O at a subsurface interstitial site of Cu(100), 1.7 O/nm², most stable site at depth ≤ 2.15 Å; rev-vdW-DF2 (remark: this method missed its lab check on pure metals); absorption energy (O taken from gaseous H2O minus H2, negative if exothermic): 2.59 eV; energy relative to O on the surface: 2.33 eV
Cl at a subsurface interstitial site of Rh(100), 1.7 Cl atoms/nm², lowest-energy site 2.15–4.3 Å below the surface; BEEF-vdW on rescaled rev-vdW-DF2 geometries (remark: the same calculation in rev-vdW-DF2 missed its lab check on pure metals; a host atom moved far off its site); absorption energy (Cl taken from gaseous HCl minus ½ H2, negative if exothermic): 5.28 eV; energy relative to Cl on the surface: 6.53 eV
C at a subsurface interstitial site of the Al/Sc-terminated Al3Sc(111) surface, 1.1 C/nm², most stable site at depth ≤ 2.15 Å; rev-vdW-DF2 (remark: this method missed its lab check on pure metals); absorption energy (C taken from gaseous CH4 minus 2 H2, negative if exothermic): 1.34 eV; energy relative to C on the surface: -0.52 eV